Computed values

DFT-PBEsol gives tetragonal Ag1 Pd1 Sc2 (P4/mmm, tetragonal) a lowest optical phonon frequency at Γ (imaginary shown as negative) of 88.93 cm⁻¹, a ρ_ab (phonon-limited, 300 K) of 17.99 μΩ-cm, a c-axis ρ_e-ph at 300 K of 19.05 μΩ-cm, a λ_ep of 0.465 and a conduction-electron mean free path at 300 K of 4.657 nm.